First-principles data

## solid Os(C14H15)(C5Me5) (C14H15 has SMILES Cc1c2c(c(C)[c-]3cccc13)CCC2), molecular crystal, space group P-1, Z = 2 in the primitive cell, hypothetical structure based on the Ru analogue
r2SCAN-D4//rev-vdW-DF2 results
remark: the same calculation in rev-vdW-DF2 missed its lab check on differences between like compounds
static sublimation energy without vibrational contributions: 122.0 kJ/mol
heat of sublimation at 298 K: 117.7 kJ/mol
D4 vdW part of the vibrationless sublimation energy: 86.8 kJ/mol

## solid Al(C5Me5)2H, crystalline molecular solid, Pbca phase, Z = 8 per primitive cell
rev-vdW-DF2 results
remark: this method missed its lab check on differences between like compounds; this functional's sublimation energies depend on the pseudopotentials
static sublimation energy without vibrational contributions: 115.8 kJ/mol
enthalpy of sublimation at 298 K, estimated as the static sublimation energy minus 2RT: 110.8 kJ/mol
negative of the intermolecular contribution to the lattice energy (−U_inter): 122.1 kJ/mol
monomer relaxation energy E(optimized) − E(crystal geometry): -6.3 kJ/mol

## solid Os(C9H5F3N3)2(CO)2 (C9H5F3N3 has SMILES FC(F)(F)c1cc(-c2ccccn2)[n-]n1), molecular crystal, P2/c, Z = 4 (primitive cell), ordered model of the disordered structure
r2SCAN-D4//rev-vdW-DF2 results
remark: the same calculation in rev-vdW-DF2 missed its lab check on differences between like compounds
static sublimation energy without vibrational contributions: 155.6 kJ/mol
heat of sublimation at 298 K: 150.8 kJ/mol
D4 vdW part of the vibrationless sublimation energy: 93.2 kJ/mol

## solid Yb(C11H21Si2)3 (C11H21Si2 has SMILES C[Si](C)(C)c1cc[c-]([Si](C)(C)C)c1), crystalline molecular solid, P21/c symmetry, primitive-cell Z = 4
rev-vdW-DF2 results
remark: this method missed its lab check on differences between like compounds; this functional's sublimation energies depend on the pseudopotentials
static sublimation energy without vibrational contributions: 182.6 kJ/mol
enthalpy of sublimation at 298 K, estimated as the static sublimation energy minus 2RT: 177.6 kJ/mol
negative of the intermolecular contribution to the lattice energy (−U_inter): 192.8 kJ/mol
monomer relaxation energy E(optimized) − E(crystal geometry): -10.2 kJ/mol